Computed values

We ran rev-vdW-DF2//r²SCAN+rVV10 on the reaction O-SiH2(NHtBu)* + H2O + H2O → O-SiH2(OH)* + tBuNH2 + H2O (co-reactant's ligand exchange; following O-H* + SiH2(NHtBu)2 → O-SiH2(NHtBu)* + tBuNH2; the grafted Si is bonded to one O of the surface) on α-cristobalite SiO2(101) with 4.9 single silanols per nm² (1.63 nm² cell) (remark: not checked against measurements) and found that its energy of co-adsorbing both molecules ahead of reaction (negative when bound) is -1.16 eV, its reaction energy from separated reactants to separated products is -0.09 eV, its E(separated products, best site found) − E(separated reactants) is -0.31 eV, its E(adsorbed products) − E(separated reactants), before desorption is -1.19 eV and its total desorption energy for the two gaseous byproducts is 1.10 eV.